Computed values

Crystal; Symmetry; Case; Theory; Remark; Result
SiH₄/Si-terminated Mo₃Si(110) with an Br precoverage of 7.4 nm⁻²; -; 1.35 nm² cell; rev-vdW-DF2; "this method missed its lab check on clean surfaces; it binds differently on the clean surface"; coverage-induced change in adsorption energy from the clean surface (positive if weaker) 1.21 eV
ordered Ga₀.₂₅Al₀.₇₅P; P4̄3m; tin at the phosphorus position (SnP), an ordered alloy; DFT-HSE06; -; "distance between Sn and its nearest neighbor Ga in the +2 charge state 2.76 Å; off-center displacement of Sn (charge state +2) 0.01 Å; distance between Sn and its nearest neighbor Al in the +1 charge state 2.63 Å; off-center displacement of Sn (charge state +1) 0.05 Å; distance between Sn and its nearest neighbor Ga in the 0 charge state 2.55 Å; off-center displacement of Sn (charge state 0) 0.08 Å"
oxygen vacancy in 1:2:1 amorphous In-Ga-Zn oxide (In:Ga:Zn cation ratio); -; mean over sites; DD-PBE0 + transition-state theory with r²SCAN prefactors; "a learned potential made the glass; not checked against measurements"; log10(k/s⁻¹) for the lowest-barrier vacancy jump at 100 °C, q = +2 4.5
amorphous InGaZnO₄ capped with amorphous HfO₂; -; "interstitial O (charge 0; 0.5 Å into the amorphous HfO2 from the interface; nearest its centre are O at 0.0 Å, O at 1.5 Å and Hf at 2.1 Å) in a stack"; PBEsol on HSE06 geometries; "atoms' shifts narrowly missed their lab check; one small model of the interface"; "change in O 1s binding energy on introducing the defect (initial-state model, single atom, lower in value of 2 kinds of site 3.4 Å from the defect centre) -0.11 eV; defect-induced O 1s core-level binding energy shift (initial-state approximation, single atom at 3.4 Å from the defect centre, higher-valued of 2 groups there) 0.00 eV; defect-induced Ga 2p core-level binding-energy shift without final-state effects, for an individual atom 3.5 Å from the defect centre -0.02 eV; defect-induced O 1s core-level binding-energy shift without final-state effects, for an individual atom 3.7 Å from the defect centre 0.01 eV"
Dy2O3; Ia-3; interstitial Au, in the growth that favours it most, with chemical potentials relative to the elements of 0 eV for Au; r²SCAN with HSE06 band edges; "a lower state may be missing; the guest's 4f shell is frozen; not checked against measurements"; "formation energy E_f of the defect with charge +2 for a Fermi level at the top of the valence band 0.22 eV; formation energy E_f of the defect with charge +1 for a Fermi level at the top of the valence band 1.40 eV; formation energy E_f of the defect with charge 0 for a Fermi level at the top of the valence band 5.45 eV; formation energy E_f of the defect with charge -1 for a Fermi level at the top of the valence band 7.89 eV; defect formation enthalpy with the Fermi energy at midgap 4.12 eV"
amorphous indium gallium zinc oxide with an atomic ratio of In:Ga:Zn = 2:1:3; -; O atom (neighbours Zn at 1.91 Å (which has 4 O), Zn at 1.91 Å (4 O), In at 2.02 Å (5 O)), defect-free, quenched sample 5; LAK ΔSCF on r²SCAN geometries; "not checked against measurements; a learned potential made the glass"; EB(O 1s) − ⟨EB(O 1s, defect-free film)⟩ -0.57 eV
fluorinated m-ZrO₂(1̄11) with 18.0 F/nm²; -; ligand transfer F* + Al(C2H5)3 → C2H5* + AlF(C2H5)2, which hands C2H5 to a top Zr atom (originally bonded to 5 F and 3 O), 1.33 nm² cell; RPBE//r²SCAN+rVV10; "r2SCAN+rVV10 missed its lab check on barriers; a higher saddle may lie on the way; a lower path may exist; a more strongly bound state lies off this path; the starting site has a lower form; the surface is metastable, as it has a lower form"; overall activation barrier including product desorption (maximum energy increase from any state to a subsequent one) 1.00 eV
O interstitial in amorphous In-Ga-Zn-O (In:Ga:Zn = 10:1:1); -; -; HISS; "a learned potential made the glass; not checked against measurements, and a related check on crystals missed"; "σ of ε(0/-2) over sites 0.19 eV; site-to-site spread (1σ) in the (0/-2) defect level position above Ev 0.18 eV"
hexacoordinate site on the (011̄2) face of GaF₃; -; reaction Ga(Me2amd)2* + F* + H(Me2amd)(g) → Ga(Me2amd)3* + HF(g) (Me2amd = N,N'-dimethylacetamidinate) at a top Ga atom (originally bonded to 6 F), 2.01 nm² cell; rev-vdW-DF2//r²SCAN+rVV10; "not checked against measurements; a state may be metastable"; ΔE_uptake of the ligand 1.00 eV
zincblende indium phosphide; F4̄3m; copper at the indium position (CuIn), net spin 2 μB at charge 0 and 1 μB at charge -1; DD-r²SCAN; "from an extrapolated curve; such barriers missed their lab check, and real ones can be far lower"; height of the crossing point above the initial-state minimum in the configuration coordinate diagram, hole capture at q = -1 0.22 eV
MgO; Fm-3m; B on Mg's site next to Na on Mg's site, charge -1, spin 1/2, about Cs symmetry, nucleus: Na with 6 O at 2.17 to 2.23 Å and 1 B at 2.56 Å, part of the defect, 2.56 Å from the atom with the most spin; DD-PBE0 on HSE06 geometries; the isotropic part lacks core polarization; "²³Na isotropic hyperfine coupling constant 7.92 MHz; anisotropic ²³Na hyperfine constant b (A∥ = a + 2b) 0.59 MHz"
clean AlN(101̄0); -; ordered monolayer of the thiol C12H10S (R-SH → RS* + H*, R = biphenyl-4-yl, H* on a surface anion); r²SCAN+rVV10 on rev-vdW-DF2 geometries; "not checked against measurements; a small difference, which magnifies errors"; "reaction energy per additional molecule as coverage goes from 2.59 to 3.24 nm⁻² (negative if favourable) -4.0 eV; reaction energy per additional molecule as coverage goes from 3.24 to 4.32 nm⁻² (negative if favourable) -3.4 eV"
a-GaZnO (Ga:Zn = 2:1); -; "O atom (bonded to 3 Ga; 3.64 Å from the defect) at an O vacancy (charge 0; the missing O was bonded to 3 Ga; nearest metals Ga at 1.5 Å, Ga at 1.9 Å, Ga at 2.2 Å, Ga at 3.1 Å and Zn at 3.4 Å)"; LAK on r²SCAN geometries; "such values missed their lab check; a learned potential made the glass; includes a lasting rearrangement of the glass"; ¹⁷O quadrupole coupling C_Q (eQV_zz/h) 5.78 MHz
amorphous In-Ga oxide (In:Ga = 2:1); -; "In atom (bonded to 6 O; 3.82 Å from the defect) at an O vacancy holding two H (charge +2; as one H on metal and a hydroxyl; the missing O was bonded to 2 In and 2 Ga; nearest metals Ga at 1.8 Å, Ga at 1.9 Å, In at 2.7 Å, In at 3.2 Å and Ga at 3.5 Å)"; DFT-r2SCAN; "such values missed their lab check, which had only other elements; a learned potential made the glass; includes a lasting rearrangement of the glass; the sign means little, as η is near 1"; "¹¹⁵In NQCC (C_Q) -150 MHz; η (EFG) 0.96"
a-Si₂N₂O; -; reaction Si-O + CH3OH → Si-OCH3 + H-O of one molecule with one Si-O bond, at one 1.61 Å bond picked as typical, with the attacked Si bonded to 3 O and 1 N, and the leaving O to 2 Si at an angle of 114° to the bond; r²SCAN+rVV10; a learned potential made the glass; "theoretical HOMO–LUMO gap at Γ of the initial molecule-free cell 3.21 eV; theoretical supercell band gap at Γ with the unreacted molecule nearby 3.31 eV"
cluster of 6 Sb atoms on the bare RuAl(110) surface; -; unreacted with the surface; DFT-PBEsol; the same calculation in r2SCAN+rVV10 missed its lab check; heaped or upright minus flat-lying energy difference 2.64 eV
Ru/Si-terminated CsCl-type RuSi(110) precovered with 14.4 Si per nm², with SiH₃SiH₂SiH₂ adsorbed; -; 0.97 nm² cell; optB88-vdW//rev-vdW-DF2; "the same calculation in rev-vdW-DF2 missed its lab check on clean surfaces; the surface itself rearranges"; formation energy relative to SiH₄(g) and H₂(g) -0.72 eV
Co adatom on pseudomorphic 2 ML Nb/Ta(110); -; -; DFT-PBEsol; "the same calculation in r2SCAN+rVV10 missed its lab check on metal adatoms; functionals disagree on its spin; the added element's arrangement is assumed"; Eb of the adatom relative to the free atom (negative = bound) -5.101 eV
clean Si(100)-p(2×2) with buckled dimers; -; "band of the C-C stretch of CH bonded to two C and Hf (mixed with the bend of CH bonded to two C and Hf; the higher in wavenumber of 2 such; 2 modes per cell) at the reacting site after the step HfCp(NMe2)3 → Hf(C5H5)(NMe2)2* + NMe2*, 1.2 nm² cell"; rev-vdW-DF2; the product may have lower forms; avg. bond length (stretching bonds) 1.423 Å
a free-standing (010) film of 10 cation layers cut from θ (C2/m) Al2O3; -; indexed on a 11.8 × 2.9 × 5.6 Å cell, with 3 H2O taken up on each face per 64 Å² cell; r²SCAN+rVV10; not checked against measurements; "bond length averaged over cation layer 1 as counted from each of the two surfaces 1.780 Å; bond length averaged over cation layer 2 as counted from each of the two surfaces 1.852 Å; bond length averaged over cation layer 3 as counted from each of the two surfaces 1.846 Å; bond length averaged over cation layer 4 as counted from each of the two surfaces 1.850 Å; bond length averaged over cation layer 5 as counted from each of the two surfaces 1.849 Å"
polar orthorhombic (Pca21) Hf0.5Zr0.5O2; -; clamped to the polar phase's (101) plane at +2% biaxial strain, in its own lowest orientation, one quasi-random Hf16Zr16O64 cell; r²SCAN+rVV10; -; "average effective coordination number of Hf 6.7; mean bond length around Hf 2.144 Å; average effective coordination number of Zr 6.7; mean bond length around Zr 2.155 Å; average effective coordination number of O 3.4; mean bond length around O 2.149 Å"
a-GaZnO (Ga:Zn = 1:5); -; O atom (bonded to 4 Zn at 1.90 to 1.99 Å), defect-free, quenched sample 7; r²SCAN with semicore states; "such values missed their lab check; a learned potential made the glass"; ¹⁷O quadrupole coupling C_Q (eQV_zz/h) 2.40 MHz
a-GaZnO (Ga:Zn = 1:1); -; "Zn atom (with a share of the trapped electrons; neighbours O at 1.98, 1.98 and 2.28 Å; nearest metal Ga at 2.38 Å; 2.39 Å from the defect) at interstitial H (charge -1; as a hydroxyl; nearest metals Ga at 2.3 Å, Zn at 2.4 Å, Zn at 2.6 Å, Zn at 2.7 Å and Zn at 2.9 Å)"; LAK on r²SCAN geometries; "such values missed their lab check; a learned potential made the glass; metals trap two of the electrons"; "C_Q(⁶⁷Zn) 27.8 MHz; η (EFG) 0.65"
single-layer MoS₂ with an amorphous SiO₂ overlayer; -; "added F atom (bonded to 3 Mo at 2.20 Å; 1.9 Å into the monolayer MoS2 from the interface) at an S vacancy with added 2 F (charge 0; 0.8 Å into the monolayer MoS2 from the interface) in a stack"; r²SCAN ΔSCF on HSE06+D3(BJ) geometries; "atoms' shifts narrowly missed their lab check; one small model of the interface"; F 1s core binding energy relative to EV of monolayer MoS₂, with one-line calibration to experiment 684.93 eV
gaseous NbCl4(OiPr); -; name: tetrachloro(isopropoxo)niobium; ωB97M-V//ωB97X-D3(BJ); -; "weight of Cl-centered 3p orbitals in the vertical-ionization hole orbital 98 %; root-mean-square (RMS) radius of the orbital from which the electron is removed in vertical ionization 2.0 Å"
zinc-blende SiGe; F-43m; P on Ge's site next to Sb on Si's site, an ordered alloy, charge +1, spin 1/2, about C3v symmetry, nucleus: Ge with 3 Si at 2.38 to 2.39 Å and 1 Sb at 2.61 Å, 4.43 Å from the atom with the most spin, mean of 3 alike; DFT-HSE06; the isotropic part lacks core polarization; "⁷³Ge isotropic HF parameter a -2.39 MHz; b(⁷³Ge) (hyperfine tensor with A∥ = a + 2b) -1.73 MHz"
amorphous In₂O₃; -; In atom (bonded to 6 O at 2.06 to 2.28 Å), defect-free, quenched sample 7; LAK on r²SCAN geometries; "such values missed their lab check, which had only other elements; a learned potential made the glass"; ¹¹⁵In NQCC (C_Q) -173 MHz
diamond-cubic germanium; Fd3̄m; carbon on a lattice site paired with nitrogen on a lattice site (CGe–NGe), at the measured lattice, charge -1, C3v symmetry, local vibrational mode: the 3rd highest of 3, shared by the defect's N and C; DFT-r2SCAN; "a nearby empty level may soften the modes too much; the cell may be too small"; "harmonic isotopic shift Δν relative to ¹²C on ¹³C labeling of the defect's C atom -4.5 cm^-1; harmonic ¹⁴N → ¹⁵N isotope shift for the defect N atom -1.0 cm^-1"
cubic gallium arsenide; -; platinum at the gallium position (PtGa), charge -2, spin 1/2, about Cs symmetry, nucleus: Ga with 4 As at 2.43 to 2.47 Å, 3.84 Å from the atom with the most spin, mean of 2 alike; PBEsol on HSE06 geometries; the isotropic part lacks core polarization; "⁶⁹Ga isotropic hyperfine coupling 118 MHz; anisotropic part (A∥ − a_iso)/2 of the ⁶⁹Ga hyperfine interaction 4.88 MHz"
TiSi; Pnma; randomly placed Si vacancies, 12.0 per 100 lattice sites, or 24% of the Si sites, begun with parallel moments; DFT-PBEsol; "the lattice partly rebuilt itself on relaxing; a cell changed shape, which a film might not allow; not fully relaxed; relaxed without spin"; "shortest Si–Si distance 2.29 Å; minimum Si–Ti nearest-neighbor distance 2.39 Å; shortest Ti–Ti distance 2.57 Å"
monoclinic (P21/c) ZrO2 with Al on 6.25% of the cation sites and H on 3.12% of the anion sites; -; stress-free, one quasi-random Zr30Al2O62H2 cell; DFT-r2SCAN; not checked against measurements; "smallest pseudocubic lattice constant 5.157 Å; bpc (apc ≤ bpc ≤ cpc) 5.180 Å; longest edge of the pseudocubic cell 5.318 Å"
aqueous [Au(C2O4)2]⁻; -; "square planar, singlet, ligand bound by 4 carboxyl O; ligand, in any protonation state: oxalate"; ωB97M-V/SMD//B3LYP-D4 with no outer waters; -; "q_IAO(Au) 1.50 e; mean intrinsic atomic orbital charge per oxalate ligand -1.25 e"